Computed values

| Compound | System | Theory | Remark | Result |
|---|---|---|---|---|
| α-cristobalite SiO2(101) surface with a single-silanol density of 4.9 nm⁻² | reaction O-H* + ReF6 → O-ReF5* + HF (first ligand exchange), A = 1.63 nm² per surface cell | r2SCAN+rVV10 | this method missed its lab check on barriers | activation energy from the adsorbed state 0.58 eV; ETS relative to separated reactants 0.20 eV; Ea,rev (from adsorbed products) 0.53 eV; Ea,overall incl. desorption (largest energy increase from any state to a later one) 0.58 eV |
| (111) face of bare iridium | ordered monolayer of the phosphonic acid C6H6F9O3P (R-PO(OH)2 → RPO3H* + ½ H2, R = 1H,1H,2H,2H-perfluorohexyl), surface density 2.62 molecules per nm², 1 in each cell | BEEF-vdW on rev-vdW-DF2 geometries | this kind of calculation missed its lab check; such changes were mostly too negative | work-function modification Δϕ due to the coating 0.20 eV |